At the r2SCAN level, tetragonal MgBaAsBr (space group No. 129) ((110) in-plane biaxial strain of -2%) shows a computed min. direct gap of 1.708 eV.

According to HSE06, rhombohedral ordered Ga0.5Al0.5BN2 (space group No. 160) (under an applied pressure of 6 GPa) has a computed min. direct gap of 5.154 eV.